[r2SCAN+U+rVV10] CuCoCl3 in C2/m: mean Bader basin volume (Cu) = 14.6 Å³, mean Bader basin volume (Co) = 12.8 Å³, mean Bader basin volume (Cl) = 28.0 Å³
[r2SCAN] Y4CPS2 in P2/m: mean Bader basin volume (Y) = 14.7 Å³, mean Bader basin volume (C) = 22.3 Å³, mean Bader basin volume (P) = 28.4 Å³, mean Bader basin volume (S) = 27.6 Å³
[r2SCAN+rVV10] Tl3ZrBr6 in P21/c: mean Bader basin volume (Tl) = 31.5 Å³, mean Bader basin volume (Zr) = 15.0 Å³, mean Bader basin volume (Br) = 37.1 Å³
[r2SCAN] Ta7Ir in Pm-3: mean Bader basin volume (Ta) = 16.8 Å³, mean Bader basin volume (Ir) = 23.8 Å³
[r2SCAN] CdAmTiSbO7 in Imma: mean Bader basin volume (Cd) = 14.4 Å³, mean Bader basin volume (Am) = 17.2 Å³, mean Bader basin volume (Ti) = 6.8 Å³, mean Bader basin volume (Sb) = 8.8 Å³, mean Bader basin volume (O) = 12.7 Å³
[r2SCAN] ZrCoGe in Pnma: mean Bader basin volume (Zr) = 14.1 Å³, mean Bader basin volume (Co) = 14.0 Å³, mean Bader basin volume (Ge) = 18.7 Å³
[r2SCAN] Mg2Cu3Al2 in R-3m: mean Bader basin volume (Mg) = 7.2 Å³, mean Bader basin volume (Cu) = 24.4 Å³, mean Bader basin volume (Al) = 10.6 Å³
[r2SCAN+rVV10] K2MnNp2Se6 in C2/m: mean Bader basin volume (K) = 22.2 Å³, mean Bader basin volume (Mn) = 13.3 Å³, mean Bader basin volume (Np) = 20.2 Å³, mean Bader basin volume (Se) = 37.5 Å³
[r2SCAN+rVV10] Y3AlS in Pnma: mean Bader basin volume (Y) = 19.6 Å³, mean Bader basin volume (Al) = 40.5 Å³, mean Bader basin volume (S) = 26.1 Å³
[r2SCAN] La4Ir2Ge in I-42d: mean Bader basin volume (La) = 23.2 Å³, mean Bader basin volume (Ir) = 32.5 Å³, mean Bader basin volume (Ge) = 32.8 Å³
[r2SCAN] CaIrZn in C2/m: mean Bader basin volume (Ca) = 14.1 Å³, mean Bader basin volume (Ir) = 28.3 Å³, mean Bader basin volume (Zn) = 19.2 Å³
[r2SCAN] Mg3Ni2Si in Fd-3m: mean Bader basin volume (Mg) = 6.8 Å³, mean Bader basin volume (Ni) = 25.2 Å³, mean Bader basin volume (Si) = 17.7 Å³
[r2SCAN] Ti6Nb2Al in C2/m: mean Bader basin volume (Ti) = 14.5 Å³, mean Bader basin volume (Nb) = 24.4 Å³, mean Bader basin volume (Al) = 18.8 Å³
[r2SCAN] PtAuTeO6 in C2/c: mean Bader basin volume (Pt) = 12.6 Å³, mean Bader basin volume (Au) = 18.3 Å³, mean Bader basin volume (Te) = 9.2 Å³, mean Bader basin volume (O) = 12.5 Å³
[r2SCAN] AlH3 in Cmcm: mean Bader basin volume (Al) = 4.6 Å³, mean Bader basin volume (H) = 10.5 Å³
[r2SCAN] K3Mg2CdH9 in P-3m1: mean Bader basin volume (K) = 19.0 Å³, mean Bader basin volume (Mg) = 6.1 Å³, mean Bader basin volume (Cd) = 18.4 Å³, mean Bader basin volume (H) = 12.1 Å³